DFT-r2SCAN gives NiSi (MnP-type), (110) twin boundary, Mn on Ni site (site of lowest segregation energy, one solute atom per 0.68 nm²) a distance from the Mn solute to the nearest Si atom of 2.30 Å, a distance from the Mn solute to the nearest Ni atom of 2.60 Å, a Bader charge of solute Mn of 0.23 e, a Hirshfeld spin moment of the Mn solute of 2.04 μB and a V_Voronoi of the Mn solute of 11.7 Å³.